Computed values

Q: What does DFT-r2SCAN give for GaYO3 in R-3?
A: The high-frequency dielectric constant ε_∞ (r2SCAN) is 4.04.

Task: estimate the DFT-r2SCAN result for TcMo7 in Im-3m.
Answer: mass density 10.31 g/cm^3, signed distance to the hull of all other phases (positive above) 19 meV/atom, atomisation energy per atom 5.69 eV per atom and D(E_F) 0.71 per eV per atom

Q: What does DFT-r2SCAN give for Zr4HfN5 in R-3m?
A: The mass density is 8.50 g/cm^3, the signed distance to the hull of all other phases (positive above) is 18 meV/atom, the atomisation energy per atom is 7.25 eV per atom and the D(E_F) is 0.37 per eV per atom.

Task: estimate the r²SCAN+U result for Y2Cr3O12 (yttrium chromate(VI)) in Fddd.
Answer: bulk elastic modulus 75 GPa

Q: What does DFT-PBEsol give for SnAg7 in P-6m2?
A: The cell volume per atom is 17.3 Å^3/atom.

Q: What does DFT-r2SCAN give for BiLaSrBaO6 in P-1?
A: The enthalpy of formation is -2.59 eV per atom.

Q: What does Boltzmann equation in r²SCAN give for Mg2Si in Fm-3m?
A: The wave-like tunneling fraction of the lattice thermal conductivity at 300 K calculated with r2SCAN is 1.04 %, the lattice thermal conductivity anisotropy ratio κ_max/κ_min at 300 K (BTE, r2SCAN) is 1.00, the minimum over directions of the lattice thermal conductivity κ_l at 300 K from r2SCAN Boltzmann transport is 12.44 W/mK, the mean phonon Γ/ω (r2SCAN, 300 K) is 1.4 % and the average κ_L at 300 K (BTE, r2SCAN) is 12.44 W/mK.
Experiment gives it a thermal conductivity of 8 W/(m K).

Task: estimate the DFT-r2SCAN result for trirutile magnesium antimonate (gap: HSE06, wavelength: 589, thickness: 500).
Answer: theoretical Kane energy at the minimum direct band gap 0.00 eV

Task: estimate the DFT-HSE06 result for Mg2CdO3 in Cmc21.
Answer: theoretical direct band gap 3.55 eV, theoretical E_g (with SOC) 3.41 eV, mass density 4.42 g/cm^3 and signed distance to the hull of all other phases (positive above) 62 meV/atom

Task: estimate the r²SCAN+rVV10 result for the ZnOHCl (10-10) surface in P6_3mc (remark: may be polar).
Answer: surface energy γ 1.34 J m⁻²

Task: estimate the DFT-r2SCAN result for Magnéli phase tetratitanium heptaoxide.
Answer: magnetic moment 0.00 Bohr magnetons per atom

Q: What does strained cells' levels (r²SCAN, without spin-orbit coupling) give for InZnPSe in R3m?
A: The deformation potential E_def of the valence band is 2.4 eV.

Task: estimate the DFT-r2SCAN result for the (01-15) surface of LiTaO3 (lithium metatantalate) in R-3c (remark: perhaps lowered by a distortion).
Answer: surface energy γ 1.19 J m⁻²

Task: estimate the r²SCAN+rVV10 result for Sc3SbTe3 in Pm-3m (temperature: 300) (remark: without scattering by electrons; metallic, and in good metals electrons carry most of the heat; the lattice part leaves out scattering by electrons, so may be too high).
Answer: κ_L along the highest-κ direction at 300 K (r2SCAN, BTE) 8.00 W/mK, direction-averaged phonon thermal conductivity of the isotopically pure crystal at 300 K from the Boltzmann transport equation with r2SCAN 8.18 W/mK, BTE-calculated LTC along the a axis at 300 K using r2SCAN 8.00 W/mK, r2SCAN lattice thermal conductivity κ_L in the b direction at 300 K from the phonon Boltzmann equation 8.00 W/mK and lattice thermal conductivity along [001] at 300 K obtained by solving the BTE with r2SCAN force constants 8.00 W/mK

Task: estimate the r²SCAN+U, with HSE06's ε∞ result for NiCaSi2O6 in C2/c.
Answer: max. Gamma-point phonon frequency (incl. LO/TO splitting) 1128 1/cm

Q: What does DFT-r2SCAN give for ZrCu in Cm?
A: The enthalpy of formation is -0.14 eV per atom.

Q: What does r²SCAN+rVV10 give for ZrSeS in P2_1/m?
A: The bulk elastic modulus is 34 GPa.

Q: What does DFT-r2SCAN give for BeHgSe2 in I-42d?
A: The κ_L along the highest-κ direction at 300 K (r2SCAN, BTE) is 1.52 W/mK.

Task: estimate the DFT-r2SCAN result for La5SiTe4 in I4/m.
Answer: enthalpy of formation -1.69 eV per atom

Q: What does DFT-r2SCAN give for V3Ti in P4/nmm?
A: The cell volume per atom is 14.7 Å^3/atom.

Q: What does Boltzmann equation in r²SCAN+U give for Sc2MnO4 in Fd-3m (remark: without scattering by spins)?
A: The ratio of maximum to minimum directional lattice thermal conductivity at 300 K from the Boltzmann transport equation with r2SCAN+U is 1.00, the smallest principal value of the lattice thermal conductivity tensor at 300 K from the Boltzmann transport equation with r²SCAN+U is 18.00 W/mK and the average κ_lat (r2SCAN+U, 300 K) is 18.0 W/mK.

Q: What does DFT-r2SCAN give for GaPr4Se3 in Pm-3m?
A: The bulk elastic modulus is 70 GPa.

Q: What does DFT-HSE06 give for YInP2O8 in I-4m2?
A: The κ_lat (a axis, 300 K, HSE06 BTE) is 5.16 W/mK, the bb component of the lattice thermal conductivity tensor at 300 K (BTE with HSE06 force constants) is 5.16 W/mK, the lattice thermal conductivity along the c axis at 300 K (BTE, HSE06) is 7.06 W/mK, the phonon mean-free-path at a normalised accumulated thermal conductivity of 0.5 at 300 K (Peierls–Boltzmann equation, HSE06) is 20.1 nm, the mean lattice contribution to the thermal conductivity at 300 K with all elements monoisotopic (Boltzmann equation, HSE06) is 5.81 W/mK and the four-phonon scattering fraction for heat-carrying phonons at 300 K (BTE, HSE06) is 8.1 %.

Task: estimate the r²SCAN+U result for Ta2MnZn2O8 in C2/c (remark: without LO-TO splitting).
Answer: highest optical phonon frequency at Γ 849 1/cm